DFT results

(2×1) Si$_{0.5}$Ge$_{0.5}$(100) with one hydrogen atom chemisorbed on each atom of the surface dimers, etch step (*Ge)(*Si)(*SiH)GeH + H2O2(g) → (*Ge)(*Si)GeH(OH) + *SiH(OH) (H2O2 breaking the Ge-Si dimer bond), at the Ge initially bonded to H (1.54 Å), Si (2.40 Å), Si (2.46 Å) and Ge (2.44 Å), breaking its 2.46 Å bond, 1.22 nm² cell by r2SCAN+rVV10 (remark: its k-points omit Γ, so the gap may be too wide; one random arrangement of the alloy) → theoretical E$_{gap}$ (thin slab, incl. surface states, before reaction) 1.68 eV, theoretical gap between the highest occupied and lowest unoccupied levels of the thin slab, surface states included, after the step and loss of any gaseous product 1.71 eV
hydroxylated α-Al$_{2}$O$_{3}$(0001), with 15.3 bridging OH per nm², reaction O-H* + O-AlH2(NEtMe2)* → (O)2AlH(NEtMe2)* + H2 (later ligand exchange; following O-H* + AlH3(NEtMe2) → O-AlH2(NEtMe2)* + H2; the grafted Al is bonded to one O and one OH of the surface), 1.37 nm² surface cell by r2SCAN+rVV10 (remark: the product probably has a lower form) → theoretical electronic gap of the thin slab model with its surface states following the reaction and release of any volatile product 4.83 eV